Calculated properties

Compound; Space group; System; observed; Functional; Remark; Result
MnNaO6Si2 pyroxene; -; -; -; HSE06; -; "calculated widest gap near the Fermi level 3.024 eV; calculated gap between filled and empty levels 3.024 eV; largest spin moment on one atom 3.483 μB"
MgS2SeZn2; Imm2, #44; (100)-oriented surface, 11.7 Å thick film; -; HSE06; -; "mean distance to the nearest neighbour 2.355 Å; distance between the film's outermost nuclei 10.39 Å; shortest distance between two atoms 2.285 Å"
Pd5TaZn4; P4/mmm, #123; (110)-oriented surface, 6.0 Å thick film; -; PBEsol; -; density of states within about 0.2 eV of the Fermi level 0.372 states/eV per atom
D022 Al3V; -; W substituting for Al (site 2 of 2), 3.7% W substitution; -; r2SCAN; -; "lattice constant a 3.767 Å; lattice constant c 8.197 Å; mean distance from the doped site to its 12 nearest neighbours 2.722 Å; change in volume per atom 0.687 %"
AlCo2Ta; Fm-3m, #225; As substituting for Co, on 1 of 16 sublattice sites; -; PBEsol+DMFT; -; "largest lasting moment of a d shell in the paramagnet 0.586 μB; largest instantaneous moment of a d shell 1.474 μB"
AgO2Sr; P4/mmm, #123; neutral O vacancy, vs. pure elements, 32 atoms/cell; -; r2SCAN+D3(BJ)-ATM; -; defect formation energy 1.93 eV
YZr4Ru5; P4/mmm; (110) surface, 9.2 Å film; -; PBEsol; -; density of states within about 0.2 eV of the Fermi level 0.901 states/eV per atom
As3Sc5Se3; Pmm2, #25; -; -; PET-OMat-S (machine-learned potential); -; volume 30.4 Å³ per atom
ordered PbSnMg0.5Cd0.5Se3; C2, #5; -; -; vdW-DF-cx; doubtful: it includes the strain energy of another functional's geometry; energy of mixing from PbSnCdSe3 and PbSnMgSe3 in the Imm2 structure 0.224 meV/atom
Ag2GaS3; Cc; -; -; r2SCAN; -; shortest distance between two atoms 2.262 Å
GaMgPt2; P63/mmc, #194; neutral Pt vacancy, 32 atoms/cell; -; r2SCAN; -; "mean outward shift of the defect site's first shell of neighbours -0.014 Å; largest shift of a host atom 0.177 Å"
MgSnZr6; P-6m2, #187; neutral Zr vacancy (site 1 of 2), 24 atoms/cell; -; r2SCAN; -; density of states within about 0.4 eV of the Fermi level 0.957 states/eV per atom
CdCl6InTi; P312, #149; (11-20)-oriented surface, 6.6 Å thick film; -; PBEsol; -; ionization potential 4.51 eV
cubic KO3Ta; -; Bi substituting for Ta, on 1 of 8 sublattice sites; undoped KO3Ta (Pm-3m): band gap = 3.4 eV; PBEsol; -; "calculated widest gap near the Fermi level 0.883 eV; calculated gap between filled and empty levels 0.883 eV"
Cd2Te3Zn; C2, #5; (100)-oriented surface, 6.7 Å thick film; -; HISS+SOC; -; electron affinity 3.36 eV
K3Nb2O9Zr; P-3m1, #164; neutral interstitial Zr, 30 atoms/cell; -; r2SCAN+D3(BJ)+SOC; -; density of states within about 0.4 eV of the Fermi level 0.222 states/eV per atom
Ni3O4Sr; Pm-3n, #223; -; -; r2SCAN; -; "density 6.408 g/cm³; mean distance to the nearest neighbour 2.013 Å; lattice constant a 5.538 Å; mean distance from Sr to its 8 nearest neighbours 2.398 Å"
IrO4Rb4; I4/m, #87; (100)-oriented surface, 4.1 Å thick film; -; HISS; "not the ground state; doubtful: it includes the strain energy of another functional's geometry"; surface energy 0.43 J/m²
BSe; -; Ga substituting for B in a sheet, on 1 of 32 sublattice sites; -; PBEsol+D3; -; ionization potential 5.63 eV
InNiRuZr; F-43m, #216; -; -; PBEsol; -; bulk modulus 174 GPa
MgN2Zr; Pnma, #62; Cu substituting for Mg, on 1 of 8 sublattice sites; -; r2SCAN; -; "net spin moment of the cell 1 μB; largest spin moment on one atom 0.485 μB"
ordered RbSr0.5Ca0.5As; P-4m2, #115; neutral Rb-on-Sr antisite defect, 24 atoms/cell; -; PBEsol; -; "net spin moment of the cell 1 μB; largest spin moment on one atom 0.073 μB"
BaIr; R-3m, #166; (11-20)-oriented surface, 4.4 Å thick film; -; r2SCAN; -; net moment 0.00 μB per atom
Ge3O4; Pbam; (010) surface, 8.4 Å film; -; HSE06; -; electron affinity 3.54 eV
Co2Pd2Ni; R3m; (11-20) surface, 5.2 Å film; -; EAM (force field); -; surface energy 1.87 J/m²
RhScTi; P4/nmm, #129; Ir substituting for Rh, on 1 of 8 sublattice sites; -; BEEF-vdW; -; density of states within about 0.4 eV of the Fermi level 1.052 states/eV per atom
cubic NZr; -; Li substituting for Zr, 6.25% Li substitution; -; r2SCAN; -; "lattice constant a 4.571 Å; mean distance from the doped site to its 6 nearest neighbours 2.297 Å; change in volume per atom -0.972 %"
TaIrZn2; I-4m2; (100) surface, 6.3 Å film; -; r2SCAN; -; work function 4.65 eV
Br2Cl4Fr2Po; I4/mmm, #139; -; -; PBEsol; -; energy of formation -1.37 eV per atom
CrHf2Rh; P4/mmm, #123; neutral Hf vacancy, 32 atoms/cell; -; PBEsol; -; "density of states within about 0.4 eV of the Fermi level 0.788 states/eV per atom; spin polarisation near the Fermi level -41.95 %; net spin moment of the cell 10.58 μB; largest spin moment on one atom 1.569 μB"
HfZrN2; P63/mmc; (11-20) surface, 7.9 Å film; -; r2SCAN; -; "mean distance to the nearest neighbour 2.149 Å; distance between the film's outermost nuclei 6.281 Å; shortest distance between two atoms 2.101 Å"
Al2ScSi2; P-3m1, #164; -; -; rev-vdW-DF2; doubtful: it includes the strain energy of another functional's geometry; energy of formation -0.33 eV per atom